First-principles data

## CuAlCr4Se8 (F-43m)
r2SCAN and HSE06 results
highest longitudinal piezoelectric constant e: 0.01 C/m²
max. longitudinal piezo coefficient d: 0.1 pC/N
maximum shear piezoelectric coefficient d: 0.2 pC/N
magnitude of the hydrostatic piezoelectric strain constant: 0.0 pC/N
maximum longitudinal piezoelectric voltage coefficient: 1.2 mV m/N
(k_t²)_max: 0.0 %

## Sr3CaSn4O12 (Pm)
r2SCAN results
highest longitudinal piezoelectric constant e: 0.17 C/m²
max. longitudinal piezo coefficient d: 1.1 pC/N
maximum shear piezoelectric coefficient d: 2.0 pC/N
magnitude of the hydrostatic piezoelectric strain constant: 0.1 pC/N
maximum longitudinal piezoelectric voltage coefficient: 8.2 mV m/N
(k_t²)_max: 0.1 %

## Sc11Nb3O24 (P1)
r2SCAN results
highest longitudinal piezoelectric constant e: 1.14 C/m²
max. longitudinal piezo coefficient d: 6.4 pC/N
maximum shear piezoelectric coefficient d: 9.6 pC/N
magnitude of the hydrostatic piezoelectric strain constant: 2.6 pC/N
maximum longitudinal piezoelectric voltage coefficient: 20.8 mV m/N
(k_t²)_max: 1.6 %

## AuGaS2 (Cc)
r2SCAN results
highest longitudinal piezoelectric constant e: 0.44 C/m²
max. longitudinal piezo coefficient d: 6.5 pC/N
maximum shear piezoelectric coefficient d: 11.7 pC/N
magnitude of the hydrostatic piezoelectric strain constant: 5.9 pC/N
maximum longitudinal piezoelectric voltage coefficient: 80.2 mV m/N
(k_t²)_max: 2.4 %

## wurtzite copper(I) iodide (P63mc)
r2SCAN+rVV10 and r2SCAN results
highest longitudinal piezoelectric constant e: 0.10 C/m²
max. longitudinal piezo coefficient d: 2.2 pC/N
maximum shear piezoelectric coefficient d: 3.6 pC/N
magnitude of the hydrostatic piezoelectric strain constant: 0.5 pC/N
maximum longitudinal piezoelectric voltage coefficient: 36.1 mV m/N
(k_t²)_max: 0.2 %

## BaPdTeO6 (P312)
r2SCAN results
highest longitudinal piezoelectric constant e: 0.34 C/m²
max. longitudinal piezo coefficient d: 4.2 pC/N
maximum shear piezoelectric coefficient d: 9.1 pC/N
magnitude of the hydrostatic piezoelectric strain constant: 0.0 pC/N
maximum longitudinal piezoelectric voltage coefficient: 40.7 mV m/N
(k_t²)_max: 0.6 %

## ZnInAlS4 (I-4)
r2SCAN results
highest longitudinal piezoelectric constant e: 0.28 C/m²
max. longitudinal piezo coefficient d: 4.1 pC/N
maximum shear piezoelectric coefficient d: 8.6 pC/N
magnitude of the hydrostatic piezoelectric strain constant: 0.0 pC/N
maximum longitudinal piezoelectric voltage coefficient: 53.9 mV m/N
(k_t²)_max: 1.1 %

## Bi4Te3S3 (R3m)
r2SCAN+rVV10 and r2SCAN results
highest longitudinal piezoelectric constant e: 0.48 C/m²
max. longitudinal piezo coefficient d: 15.8 pC/N
maximum shear piezoelectric coefficient d: 29.7 pC/N
magnitude of the hydrostatic piezoelectric strain constant: 9.6 pC/N
maximum longitudinal piezoelectric voltage coefficient: 74.2 mV m/N
(k_t²)_max: 2.4 %

## Sc2P3N7 (P-421m)
r2SCAN results
highest longitudinal piezoelectric constant e: 0.50 C/m²
max. longitudinal piezo coefficient d: 2.7 pC/N
maximum shear piezoelectric coefficient d: 5.8 pC/N
magnitude of the hydrostatic piezoelectric strain constant: 0.0 pC/N
maximum longitudinal piezoelectric voltage coefficient: 21.2 mV m/N
(k_t²)_max: 0.6 %

## CaCoFeF6 (P42nm)
r2SCAN+U and HSE06 results
highest longitudinal piezoelectric constant e: 0.08 C/m²
max. longitudinal piezo coefficient d: 1.5 pC/N
maximum shear piezoelectric coefficient d: 3.8 pC/N
magnitude of the hydrostatic piezoelectric strain constant: 0.0 pC/N
maximum longitudinal piezoelectric voltage coefficient: 23.4 mV m/N
(k_t²)_max: 0.1 %

## Y4O4S3 (Amm2)
r2SCAN results
highest longitudinal piezoelectric constant e: 0.28 C/m²
max. longitudinal piezo coefficient d: 5.0 pC/N
maximum shear piezoelectric coefficient d: 12.9 pC/N
magnitude of the hydrostatic piezoelectric strain constant: 0.3 pC/N
maximum longitudinal piezoelectric voltage coefficient: 32.9 mV m/N
(k_t²)_max: 0.3 %

## Sm3GaO6 (Cmc21)
r2SCAN results
highest longitudinal piezoelectric constant e: 0.25 C/m²
max. longitudinal piezo coefficient d: 2.6 pC/N
maximum shear piezoelectric coefficient d: 6.4 pC/N
magnitude of the hydrostatic piezoelectric strain constant: 0.5 pC/N
maximum longitudinal piezoelectric voltage coefficient: 20.8 mV m/N
(k_t²)_max: 0.2 %